| Formula | Symmetry | Case | Theory | Remark | Result |
|---|---|---|---|---|---|
| rhombohedral Li3Ni3AgO8 | R-3m | - | DFT-PBE | - | density of states within about 0.4 eV of the Fermi energy 0.496 states/eV per atom; spin polarisation in the vicinity of the Fermi level 49.21 %; maximum atom-resolved spin moment 0.606 μ_B |
| rhombohedral TiNbCo4 | R-3m | [1-100], [0001] shear strain component = +2.25% | DFT (LDA) | - | density of states within about 0.4 eV of the Fermi energy 1.438 states/eV per atom |
| monoclinic Be2NiAgAl2 | Pm | P = 12 GPa | DFT-PBE | - | density of states within about 0.4 eV of the Fermi energy 0.293 states/eV per atom |
| tetragonal BaPdO2 | P4/mmm | - | DFT-PBEsol | doubtful | density of states within about 0.4 eV of the Fermi energy 0.480 states/eV per atom |
| monoclinic Au9InSn2 | P2 | +2.4% (001) biaxial strain | DFT-PBEsol | - | density of states within about 0.4 eV of the Fermi energy 0.322 states/eV per atom; average in-plane normal stress (+ tensile, − compressive) 1.923 GPa |
| CaNi4O8 | R-3m | -2.4% biaxial strain in the (0001) plane | DFT-PBE | doubtful | density of states within about 0.4 eV of the Fermi energy 0.515 states/eV per atom; spin polarisation in the vicinity of the Fermi level 45.03 % |
| hexagonal Cu2NiTe3 | P-6m2 | - | DFT-PBE | doubtful | density of states within about 0.4 eV of the Fermi energy 0.664 states/eV per atom; spin polarisation in the vicinity of the Fermi level -4.88 % |
| cubic GaSb | Pa-3 | - | rev-vdW-DF2 | - | density of states within about 0.4 eV of the Fermi energy 0.186 states/eV per atom |
| orthorhombic WRuIr2O8 | Cmmm | -3% (100) biaxial strain, out-of-plane dimension fixed | DFT-PBE | - | density of states within about 0.4 eV of the Fermi energy 0.379 states/eV per atom; strain energy per atom 46.63 meV/atom; average in-plane normal stress (+ tensile, − compressive) -23.59 GPa |
| hexagonal Hf5ZrN6 | P-62m | - | DFT-PBEsol | - | density of states within about 0.4 eV of the Fermi energy 0.262 states/eV per atom |
| tetragonal VNbMo2O10 | P4mm | - | DFT-PBE | doubtful | density of states within about 0.4 eV of the Fermi energy 0.242 states/eV per atom; spin polarisation in the vicinity of the Fermi level -10.90 % |
| trigonal Ta4CN | P312 | +1.6% (11-20) biaxial strain | PW91 | - | density of states within about 0.4 eV of the Fermi energy 0.324 states/eV per atom |
| hexagonal LaFe3Si2 | P6/mmm | ferromagnetic configuration | PW91 | - | density of states within about 0.4 eV of the Fermi energy 1.018 states/eV per atom; spin polarisation in the vicinity of the Fermi level -55.71 %; maximum atom-resolved spin moment 1.328 μ_B |
| tetragonal HfVN2 | P4/mmm | non-spin-polarized | SCAN | - | density of states within about 0.4 eV of the Fermi energy 0.739 states/eV per atom; energy difference E − E_FM (reference initialized as FM) 525.9 meV per V atom |
| monoclinic PbSi5C2Ge4 | Cm | - | DFT-PBEsol | - | density of states within about 0.4 eV of the Fermi energy 0.073 states/eV per atom |
| TiVO4 | Pmmm | -1.5% biaxial strain in the (001) plane | DFT-PBE | - | density of states within about 0.4 eV of the Fermi energy 0.375 states/eV per atom; spin polarisation in the vicinity of the Fermi level 88.80 %; maximum atom-resolved spin moment 1.035 μ_B; strain energy per atom 8.948 meV/atom; average in-plane normal stress (+ tensile, − compressive) -9.157 GPa |